* TaB₂ (P6/mmm), Co incorporated on the Ta sublattice (Co_Ta): r²SCAN Co Bader charge 0.23 e, Co site moment, m(Co) 0.0 Bohr magnetons, relaxation volume -0.8 Å³, d_min(Co-B) 2.02 Å
* AlN (P63mc), ordered alloy with Sc on 1 of 2 Al sites, wurtzite structure, neutral AlScN2 cell of symmetry P3m1, Sc fills whole (0001) planes, in shear on (10-10) along [-12-10], other stresses relaxed: GGA-PBEsol Cauchy shear stress at 14.9% shear strain 6.58 GPa, Cauchy shear stress at 15.8% shear strain 3.97 GPa, Cauchy shear stress at 17.5% shear strain 3.94 GPa
* reaction Rh(EtCp)(chd)(g) + 13 O2(g) → Rh(s) + 13 CO2(g) + 17/2 H2(g), chd: 1,3-cyclohexadiene: RPBE//rev-vdW-DF2 (remark: this method missed its lab check, putting depositions too far uphill) electronic energy change of the reaction, ΔE -50.59 eV, reaction Gibbs energy at 200 °C with all gaseous species at partial pressures of 1 bar -55.84 eV, reaction Gibbs energy at 300 °C with all gaseous species at partial pressures of 1 bar -56.68 eV, reaction Gibbs energy at 400 °C with all gaseous species at partial pressures of 1 bar -57.56 eV
* the third transition state in the aqueous cleavage of the Nb-O bond of NbO(OH)2-ONbO(OH)2 (a cluster model of Nb2O5) by HCl, 3 further explicit waters, etchant at 1 mol/L, its parts already together, a path on which the metal first binds the new group; at this point: Nb-O breaks: ωB97M-V/SMD//B3LYP-D4 Wiberg bond order (WBO) of the niobium–oxygen bond to the leaving group 0.05, IAO atomic charge at the Nb centre 1.73 e, intrinsic atomic orbital (IAO) charge of the departing oxygen -0.80 e
* clean W(110) vs. amorphous SiO₂ with 4.1 OH/nm², initial uptake of Hf(NO3)4 after the inhibitor aniline (100 Pa; a layer with a one-molecule gap in each cell wherever it stays), precursor at 10 Pa: transition-state theory on r2SCAN+rVV10 (no better than guessing on published processes) (remark: this method missed its lab check on sticking probabilities; first steps on ideal surfaces, not a film's selectivity; one patch of a glass that a learned potential made; the slab has a lower form; this approach missed its lab check on selectivity; uptake on W(110) may be too high) log10 of the relative uptake rate on W(110) versus SiO₂ at 250 °C 2.6, log10 of the relative uptake rate on W(110) versus SiO₂ at 350 °C 3.2
* clean silicon (001) 2×1 surface with SB steps of the rebonded type, reaction GeCl2(g) → GeCl2* (addition to dangling bonds; the Ge atom bridges the two sites) at the two atoms of the upper terrace's last dimer (bare Si and bare Si), 4.73 nm² cell: RPBE//r2SCAN+rVV10 (remark: r2SCAN+rVV10 missed its lab check on barriers; a lower path may exist; other bonds change too; the steps were kept buckled, though a level form with spins is lower in some methods) transition state energy with respect to the isolated reactants -0.46 eV, E_a,rev 0.51 eV
* gas-phase reaction BH2Br → BH + HBr: ωB97M-V//PBE0-D3(BJ) (remark: not checked against measurements; the saddle lies below the separated products) ΔH‡ (298 K), one step 418.3 kJ mol⁻¹, activation Gibbs energy ΔG‡ at 298 K and 1 bar for a single step 410 kJ mol⁻¹, activation Gibbs energy ΔG‡ at 500 K and 1 bar for a single step 404 kJ mol⁻¹, activation Gibbs energy ΔG‡ at 700 K and 1 bar for a single step 398 kJ mol⁻¹
* amorphous InGaZnO₄ with a low mass density of 5.24 g cm⁻³, O atom (bonded to 1 Ga and 3 Zn; 3.74 Å from the defect) at an O vacancy (charge +2; the missing O was bonded to 1 In, 1 Ga and 1 Zn; nearest metals In at 1.8 Å, Zn at 2.1 Å, Ga at 2.5 Å, Zn at 2.8 Å and Zn at 3.1 Å): r²SCAN (remark: such values missed their lab check; a learned potential made the glass; includes a lasting rearrangement of the glass) ¹⁷O quadrupole coupling constant (C_Q) 1.71 MHz, electric-field-gradient (EFG) asymmetry η 0.84
* β-Si₃N₄(0001) (NH₂: 6.0 nm⁻², NH: 6.0 nm⁻²), band of the bend of NH bonded to two Si (the lower in wavenumber of 2 such; one mode per cell) at the reacting site after the step N-H* + SiH2I2 → N-SiH2I* + HI, 1.5 nm² cell: r2SCAN+rVV10 (remark: such values missed their lab check in r2SCAN+rVV10; the product may have lower forms) harmonic wavenumber 910 cm^-1
* Cu-for-Sc substitution at the CSL interface of Al₃Sc(111) and Ti-terminated TiN(111), substituting for Sc 1.3 Å from the interface plane, one solute atom per 0.87 nm², matched at 1:4 surface cells, rotated by 0°, TiN strained by -3.4% and -3.4%: r²SCAN (remark: not checked against measurements; an idealized interface, with no sites tried inside the TiN) ΔE_seg from a substitutional site in bulk Al₃Sc (negative = attractive) -1.23 eV
* reaction MoBr4* + SiCl3* → MoBr3* + SiBrCl3* on Mo/Si-terminated tetragonal MoSi2(110): r2SCAN+rVV10//rev-vdW-DF2 (remark: this method puts whole depositions too far uphill) reaction energy for separately adsorbed reactants and products 1.01 eV
* the gas-phase reaction MoO2HBr → MoO2 + HBr: CCSD(T)//PBE0-D3(BJ) (remark: not checked against measurements; a large T1 diagnostic) reaction enthalpy at 298 K 316.9 kJ mol⁻¹
* alpha-quartz SiO₂, Nb incorporated on the Si sublattice (Nb_Si), charge -1, spin 1, about C2 symmetry, nucleus: Si with 4 O at 1.58 to 1.63 Å, 3.2 Å from the atom with the most spin, mean of 2 alike: DD-PBE0 on HSE06 geometries (remark: the isotropic part lacks core polarization) ²⁹Si isotropic hyperfine coupling constant -8.54 MHz, anisotropic part b of the silicon-29 hyperfine interaction (where A∥ = a + 2b) -0.73 MHz
* first intermediate in the cleavage of the Al–Sb bond of the AlSb cluster model Al(OH)₂(H₂O)-SbH₂ by HBr in aqueous solution, 3 further explicit waters, etchant at 1 mol/L, its parts already together, a path on which the metal first binds the new group; at this point: with the bond whole and a new group other than water on the metal: ωB97M-V/SMD//B3LYP-D4 Wiberg bond order (WBO) of the aluminum–antimony bond to the leaving group 0.91, IAO atomic charge at the Al centre 1.01 e, intrinsic atomic orbital (IAO) charge of the departing antimony -0.02 e, Wiberg bond order of the new Al–Br bond 0.83
* Ti(HN(CH3)2)(N(CH3)2)2CpN adsorbed on N/Ti-terminated TiN(100): optB88-vdW//rev-vdW-DF2 (remark: the same calculation in rev-vdW-DF2 missed its lab check) E_f (vs. Ti(s), CH₄(g), NH₃(g), H₂(g)) 7.37 eV
* B19 AuCd (Pmma), r2SCAN structure, axes b < a < c: LAK v_F (Fermi-surface average) 15.3 ×10⁵ m/s
* HF adsorbed on fluorinated hexagonal La2O3(0001), with 15.0 F per nm², coverage 0.83 per nm², intact: HSE06-D3//r2SCAN+rVV10 (remark: not checked against measurements; one of several forms of this termination; the surface is metastable, as it has a lower form) adsorption energy (negative if bound) -0.58 eV
* Hf₀.₅Zr₀.₅O₂ with the monoclinic P21/c structure, Ca acceptors on 3.12% of the cation sublattice, O-site vacancies (1.56%) providing charge compensation, clamped to the polar phase's (001) plane at -1% biaxial strain, in its own lowest orientation, one quasi-random Zr16Hf15CaO63 cell: r²SCAN (remark: not checked against measurements) mean static relative permittivity at constant strain 18.2, static permittivity normal to the film at fixed strain, with its long axis along the film's normal and its twofold axis in the film's plane 15.6, one third of the trace of the optical dielectric tensor 4.67, ε_min^S (static, smallest principal value) 15.2, intermediate principal static κ at fixed strain 19.5, maximum principal value of the clamped static dielectric tensor (constant strain) 19.9
* Dy₂O₃ (Ia-3), interstitial Mo (Moᵢ), with the pure elements as reservoirs: r2SCAN with HSE06 band edges (remark: a lower state may be missing; an unsure finite-size correction; the guest's 4f shell is frozen; not checked against measurements) defect formation enthalpy with the Fermi energy at midgap 3.20 eV, ground-state defect charge for E_F − E_V = E_g/2 3 e
* monoclinic HfO₂ (P2₁/c), Ti incorporated on the Hf sublattice (Ti_Hf), net spin 1 μB at charge -1 and 2 μB at charge -2: r²SCAN (remark: such values missed their lab check) reorganization energy in charge state -1, from the optimized geometry of charge state -2 0.74 eV, Huang–Rhys factor in charge state -1, starting from the geometry of charge state -2 13, effective harmonic phonon energy of the q = -1 potential energy curve in the -1/-2 configuration coordinate diagram 49 meV, effective harmonic phonon energy of the q = -2 potential energy curve in the -1/-2 configuration coordinate diagram 42 meV
* amorphous oxide of Ga and Zn in the atomic ratio 1:5, O atom (bonded to 4 Zn; 3.17 Å from the defect) at an O vacancy (charge 0; the missing O was bonded to 1 Ga and 2 Zn; nearest metals Ga at 1.6 Å, Zn at 1.7 Å, Zn at 2.4 Å, Zn at 2.8 Å and Zn at 2.8 Å): HSE06 on r2SCAN geometries (remark: such values missed their lab check; a learned potential made the glass) ¹⁷O quadrupole coupling constant (C_Q) -2.57 MHz
* α-Al₂O₃, O self-interstitial (Oᵢ), net spin 2 μB at charge +2 and 1 μB at charge +1: HSE (remark: the same atoms are lower as another defect; the spin is unsure; such barriers missed their lab check, and real ones can be far lower) classical h⁺ capture barrier (CCD curve crossing, q_initial = +1) 0.28 eV
* the gas-phase dissociation GeHMeCl → GeHMe + Cl: CCSD(T)//ωB97X-D3(BJ) (remark: not checked against measurements) 0 K bond dissociation energy 3.05 eV
* short-circuited metal-ferroelectric-metal capacitor of P4mm BaTiO₃(001) with LaO-terminated LaNiO₃(001) as the metal, 17 cation planes thick, ending in TiO2, cubic perovskite LaNiO3 strained to fit the film, abrupt single-domain model: PBEsol with a finer k-mesh on r2SCAN+rVV10 geometries (remark: the same calculation in HSE06 missed its lab check; carriers spilled into the film in r2SCAN+rVV10, so barriers and fields reflect a pinned band edge, not the interface) Φ_n (P pointing away from the interface) 0.40 eV, electron Schottky barrier height with polarization pointing toward the interface -0.28 eV, Φ_p (P pointing away from the interface) 1.40 eV, φ_Bp at the interface where P points from the film into the electrode 2.08 eV